Calculated properties

crystal, space group, system, functional, remark, result, lab value
Pt4Zn3Ga, I4/mmm, -, r²SCAN, -, formation energy -0.6 eV/atom, -
Sr2RuH6, Fm-3m, "(111) slab, slab thickness = 13.0 Å", HSE, -, calculated band gap 3.4 eV, -
NbWS2Se2, C2/m, "2D sheet, 1L", HSE06+D3(BJ), -, density of states within about 0.2 eV of the Fermi level 0.341 states/eV per atom, -
SnSi2N4, Pm, -, r2SCAN+rVV10, -, mean electron effective mass 0.38 m_e, -
CoPt6Ni5, Cmmm, "(010) slab, slab thickness = 17.1 Å", r²SCAN, -, surface energy 2.3 J/m2, -
MoSi2-type OsAl2, -, "(001) slab, slab thickness = 8.3 Å", LAK, -, work function 3.0 eV, -
rhombohedral Al4C3, R-3m, "S substituting for C (6-fold site), 1 in 21", HSE, -, calculated widest gap near the Fermi level 1.667 eV; calculated gap between filled and empty levels 0.000 eV, undoped Al4C3 (R-3m): band gap = 2.0 eV (approximate value)
RuCoNi, C2/m, "(100) slab, slab thickness = 10.5 Å", SOGGA, -, net magnetic moment 0.6 μB/atom, -
NbPt, Pmma, -, r²SCAN, -, volume 16 Å³/atom, -
Pb2CdI6, P-31m, "sheet, 1 layer", rev-vdW-DF2, -, electron affinity 4.0 eV, -
BaSrPtSi, -, "(11-20) surface slab, ~11 Å thick, indexed on the ordered crystal's axes, outermost Ba replaced by Ca", GGA-PBEsol, -, mean distance to the nearest neighbour 2.730 Å; height between the outermost atoms 8.656 Å; distance from a replaced site to the nearest atom of the rest of the film 2.924 Å, -
ScZrN2, P4/mmm, "(110) surface, 11.3 Å film", GGA-PBEsol, -, surface energy 1.6 J/m2, -
MoPt6Pd, P4/mmm, "Cu_Pt (next to 4 Pd and 8 Pt), sublattice concentration 1/24", GGA-PBEsol, -, density of states within about 0.4 eV of the Fermi level 0.983 states/eV per atom, -
GdPt2Si2, P4/nmm, "Co_Pt (5-fold site), doped with 25% cobalt", optB86b-vdW+U+SOC, -, "density of states within about 0.4 eV of the Fermi level 0.509 states/eV per atom; net spin moment of the cell 14.23 μB; largest spin moment on one atom 6.862 μB; largest orbital moment on one atom, in size 0.009 μB", -
SrCoSeO6, P312, "(11-20) surface, 4.9 Å film", HSE, -, electron affinity 5.4 eV, -
perovskite-type LaRh3B, -, "Al_B, doped with 12.5% aluminum", r²SCAN, -, density of states within about 0.4 eV of the Fermi level 0.588 states/eV per atom, -
NbTe3, Cmcm, -, r²SCAN, -, density of states within about 0.2 eV of the Fermi level 0.410 states/eV per atom, -
HfPd4Au4, I4/mmm, -, r²SCAN, -, formation energy -0.5 eV/atom, -
MgPb3Sn2Se6, P3m1, "Pb_Se⁰ (site 6 of 6), simulation box of 36 atoms", r²SCAN, -, mean outward shift of the defect site's first shell of neighbours 0.126 Å; largest shift of a host atom 0.266 Å, -
La2Pd2O5, P4_2/m, -, HISS, -, calculated smallest direct gap 4.013 eV, -
Ti3RuZn2, -, "(101) film, about 9 Å thick ({310} on the underlying cubic axes)", GGA-PBEsol, -, lattice constant a 3.079 Å; lattice constant b 9.762 Å; mean distance to the nearest neighbour 2.586 Å; height between the outermost atoms 7.856 Å, -
Ag4CdHgSn2S4Se4, P1, -, DFT-LDA, -, calculated band gap 0.0 eV, -
CoNiGe, P-62m, -, GGA-PBEsol, -, density of states within about 0.2 eV of the Fermi level 1.048 states/eV per atom, -
NaAlSe2, I4/mcm, "(100) slab, slab thickness = 7.5 Å", SevenNet-l3i5 (machine-learned potential), -, surface energy 0.1 J/m2, -
Y2Sb, P4/nmm, "(100) surface, 6.6 Å film", r²SCAN, -, mean distance to the nearest neighbour 3.132 Å; distance between the film's outermost nuclei 5.099 Å; shortest distance between two atoms 3.095 Å, -
RhCu4Zn5, P4/mmm, -, r2SCAN+SOC, doubtful: it includes the strain energy of another functional's geometry, formation energy -0.2 eV/atom, -
1T-ZrTe2, P-3m1, -, r2SCAN+D3(BJ), -, density of states within about 0.4 eV of the Fermi level 0.261 states/eV per atom, -
Nb5Ru6Pt, Immm, "(001) slab, slab thickness = 19.0 Å", HISS, -, density of states within about 0.2 eV of the Fermi level 0.478 states/eV per atom, -
ZnCrPO5, P-1, "V_O⁰ (site 1 of 3), simulation box of 32 atoms", r2SCANh, -, calculated widest gap near the Fermi level 2.871 eV; calculated gap between filled and empty levels 2.871 eV; net spin moment of the cell 0.000 μB; largest spin moment on one atom 2.604 μB, -
La2Rh3Au, R-3m, "V_Rh⁰, simulation box of 24 atoms", DFT-LDA, -, density of states within about 0.4 eV of the Fermi level 0.704 states/eV per atom, -
MgCd2S2Se, Imm2, "(100) slab, slab thickness = 6.2 Å", HSE, -, calculated smallest direct gap 2.952 eV, -
Ru4FeIr4, I4/mmm, "(100) surface, 8.0 Å film", r²SCAN, -, mean distance to the nearest neighbour 2.561 Å; distance between the film's outermost nuclei 6.484 Å; shortest distance between two atoms 2.502 Å, -